- AgCs2Sb (space group #63): PET-OMat-S+D3(BJ) (machine-learned potential) shear modulus (VRH average) 7.78 GPa, VRH-averaged elastic modulus E 19.93 GPa, highest Gamma-point phonon wavenumber of the calculated cell 184.7 cm-1, Poisson's ratio (Voigt–Reuss–Hill average) 0.280, longitudinal wave speed c_L in a polycrystal 2.255 km s⁻¹, transverse elastic wave velocity in the polycrystal 1.246 km s⁻¹
- Cu3Au-type Pt3Sn, (001) biaxial strain, ε = +2%: GGA-PBEsol D(E) averaged from about 0.2 eV below to about 0.2 eV above E_F 0.283 states/eV per atom, average v_F 3.360 10⁵ m/s, strain energy 9.156 meV/atom, mean in-plane stress σ_∥ (positive = tensile) 4.321 GPa
- strontium thioaluminate (SrAl2S4) (space group #97), cell parameters taken from BaAl2S4: r²SCAN theoretical electronic band gap 4.20 eV
- BaSrScSbO6 (space group F-43m): r²SCAN+D3(BJ) conduction-band effective mass 0.57 m₀
- Hf2ZrTiO8 (space group Imm2): r²SCAN+rVV10 theoretical minimum direct energy gap 3.099 eV
- Li2BaS2 (space group P-3m1): PET-OMat-S+D3(BJ) (machine-learned potential) average volume per atom 21.9 Å^3/atom
- Zn7S5Te2 (space group R3m): GGA-PBEsol E_f -0.64 eV per atom
- CsS2Sc (space group #194): r²SCAN softest optical mode frequency at q = 0 (negative if unstable) 48.87 cm-1
- GeMoO8Y2 (space group #82): AM05 theoretical electronic band gap 2.47 eV
- Bi3SbSe2Te4 (space group #160): PET-OMat-S+D3(BJ) (machine-learned potential) (remark: without LO-TO splitting) ω_max(Γ) 169 cm-1
- Cs3WO3F3 (space group R3): r²SCAN+D3(BJ) (remark: without LO-TO splitting) ω_max(Γ) 917 cm-1
- BaCaGe6Ir2 (space group #38): optPBE-vdW theoretical electronic band gap 0.00 eV